We ran TM on neutral Va_W (next to 1 Ge and 9 Si) in VW₄Ge₂Si₈ (Fmm2, #42) (45-atom host supercell) and found that its electronic density of states near the Fermi level (within about 0.4 eV) is 0.260 states/eV per atom.

We ran DFT (PBEsol) on an Y₄Ru₃Ni(100) slab (I4/mmm, #139) (4.7 Å thick layer) and found that its electronic density of states near the Fermi level (within about 0.2 eV) is 1.030 states/eV per atom.

When a Li₂NiO₂(0001) slab (P3̄m1, #164) (9.9 Å thick layer) is calculated with DFT (PBEsol), the electron affinity χ is 1.22 eV.

When an YIrGe(010) slab (Pnma, #62) (4.3 Å thick layer) is calculated with hybrid DFT (HSE06) (remark: doubtful: it includes the strain energy of another functional's geometry), the specific surface energy is 1.55 J/m².